Mg4Sc3Ag (P4/mmm) by HISS -> electronic density of states near the Fermi level (within about 0.2 eV) 0.597 states/eV per atom
(1 0 0) Co3Pt4Ni2 surface (#12), 7.8 Å thick by DFT-r2SCAN -> electronic density of states near the Fermi level (within about 0.2 eV) 0.832 states/eV per atom, spin polarization near the Fermi level -56.40 %, largest atomic spin magnetic moment 2.202 μ_B
(1 1 0) Nb3Rh surface (#225), 9.0 Å thick by HISS+SOC -> electronic density of states near the Fermi level (within about 0.2 eV) 0.610 states/eV per atom
YScPd (P-62m), (10-10) surface, 12.2 Å film by DFT-HSE06 -> electronic density of states near the Fermi level (within about 0.2 eV) 0.870 states/eV per atom
MgTi4InN2 (#187) by DFT-PBEsol -> electronic density of states near the Fermi level (within about 0.2 eV) 0.564 states/eV per atom, Voigt–Reuss–Hill shear modulus 85.30 GPa, VRH Young's modulus 209.2 GPa, C11 251.3 GPa, C12 66.29 GPa, C13 69.45 GPa
(1 0 0) Cr2As surface (#129), 10.5 Å thick by DFT-r2SCAN -> electronic density of states near the Fermi level (within about 0.2 eV) 0.490 states/eV per atom, spin polarization near the Fermi level 34.75 %, largest atomic spin magnetic moment 3.712 μ_B
(1 0 1) Au5Zn4Ge surface (#123), 12.5 Å thick by DFT-PBEsol -> electronic density of states near the Fermi level (within about 0.2 eV) 0.261 states/eV per atom
(0 1 0) ScPdAu4 surface (#12), 17.3 Å thick by HSE12s -> electronic density of states near the Fermi level (within about 0.2 eV) 0.348 states/eV per atom
(0 0 1) Hf5Ru6Sn surface (#71), 13.6 Å thick by r²SCAN+SOC -> electronic density of states near the Fermi level (within about 0.2 eV) 0.489 states/eV per atom
(1 1 0) NbRh surface (#11), 9.5 Å thick by GAM -> electronic density of states near the Fermi level (within about 0.2 eV) 1.027 states/eV per atom
HfCoGe (Pnma), (001) surface, 10.7 Å film by DFT (LDA) -> electronic density of states near the Fermi level (within about 0.2 eV) 0.920 states/eV per atom
RuNi (#156) by DFT-HSE06 -> electronic density of states near the Fermi level (within about 0.2 eV) 0.636 states/eV per atom
(1 0 0) Ni2ZrGe2 surface (#129), 5.7 Å thick by DFT-HSE06 -> electronic density of states near the Fermi level (within about 0.2 eV) 0.504 states/eV per atom
LaPtAs, slab model of the (110) surface, thickness ≈ 7 Å, indices referred to the ordered cell, Eu substituted for the outermost La by DFT-r2SCAN -> electronic density of states near the Fermi level (within about 0.2 eV) 0.756 states/eV per atom, spin polarization near the Fermi level 53.40 %, largest atomic spin magnetic moment 6.860 μ_B
TaRu2Ge (I4/mmm), (100) surface, 8.3 Å film by r²SCAN+SOC -> electronic density of states near the Fermi level (within about 0.2 eV) 0.793 states/eV per atom
(0 0 1) Ni2AlP surface (#14), 7.8 Å thick by DFT (LDA) -> electronic density of states near the Fermi level (within about 0.2 eV) 0.598 states/eV per atom
(11-20) 2H-Au surface, 8.5 Å thick by DFT-HSE06 (remark: doubtful) -> electronic density of states near the Fermi level (within about 0.2 eV) 0.157 states/eV per atom
SrRuGe3 (I4mm) by WC -> electronic density of states near the Fermi level (within about 0.2 eV) 0.572 states/eV per atom
(0 0 1) CoPd2 surface (#139), 5.5 Å thick by DFT-r2SCAN -> electronic density of states near the Fermi level (within about 0.2 eV) 0.544 states/eV per atom, spin polarization near the Fermi level -37.58 %, largest atomic spin magnetic moment 2.269 μ_B
(10-11) Cu3Ge surface (#194), 12.2 Å thick by HSE12s -> electronic density of states near the Fermi level (within about 0.2 eV) 0.230 states/eV per atom
CoAlGe (#129) by DFT-r2SCAN -> electronic density of states near the Fermi level (within about 0.2 eV) 0.323 states/eV per atom, spin polarization near the Fermi level 18.93 %, largest atomic spin magnetic moment 0.670 μ_B
BaPb3 (R-3m), (0001) surface, 22.6 Å film by DFT-PBEsol -> electronic density of states near the Fermi level (within about 0.2 eV) 0.511 states/eV per atom
(11-20) ordered Ag3In0.5Al0.5 surface (#148), 3.8 Å thick by DFT-HSE06 -> electronic density of states near the Fermi level (within about 0.2 eV) 0.379 states/eV per atom
(0 0 1) Ti3Ni2Si4 surface (#12), 20.4 Å thick by DFT-r2SCAN -> electronic density of states near the Fermi level (within about 0.2 eV) 0.497 states/eV per atom